Computed values

formula & space group & system & theory & remark & result \\
\hline
monoclinic HfO2 & P21/c & Zr on Hf's site next to interstitial N, charge +3 & DFT-r2SCAN & such values missed their lab check, which had only other elements & Hf 4f initial-state CLS (binding-energy scale, perfect-crystal reference) of one atom at a distance of 3.3 Å from the defect centre 0.75 eV; Hf 4f initial-state CLS (binding-energy scale, perfect-crystal reference) of one atom at a distance of 3.5 Å from the defect centre 0.84 eV; Hf 4f initial-state CLS (binding-energy scale, perfect-crystal reference) of one atom at a distance of 3.6 Å from the defect centre 0.47 eV; Hf 4f initial-state CLS (binding-energy scale, perfect-crystal reference) of one atom at a distance of 3.7 Å from the defect centre 0.67 eV; Hf 4f initial-state CLS (binding-energy scale, perfect-crystal reference) of one atom at a distance of 3.8 Å from the defect centre 0.49 eV \\
HfSiO4 & I41/amd & Cu on Hf's site, charge -3 & DFT-r2SCAN & such values missed their lab check, which had only other elements; the frozen core may make Hf's shifts 10 to 20% too large & mean initial-state Hf 4f binding energy shift of 4 atoms at 3.5 Å from the defect centre, relative to the pristine crystal -1.14 eV \\